Calculated properties

When As<sub>4</sub>GeHgMgPb [C2] is calculated with MS2 (remark: doubtful: it includes the strain energy of another functional's geometry), the MgHgPb<sub>2</sub>As<sub>4</sub>–MgHgGe<sub>2</sub>As<sub>4</sub> mixing energy (I-4 endmembers as reference) is 4.725 meV/atom.